First-principles data

bare NiSi (010) substrate (Pnma axes, b < a, c), surface Ni atom (bonded to 4 Si, and to W of the adsorbate; 0.1 Å above the adsorbate-free surface's top heavy atom) beside intact adsorbed W(NtBu)2(NMe2)2, adsorbed at an areal density of 0.44/nm²
functional: RPBE ΔSCF on r2SCAN+rVV10 geometries
remark: its lab check passed, but had no case like this; the thin slab distorts; the surface is metastable, as it has a lower form; partly dissociated, with a bond stretched by over 18%; its calibration, in a metal, may not carry over
E_B(Ni 2p3/2) (E_F = 0, calibrated to one experimental line): 853.25 eV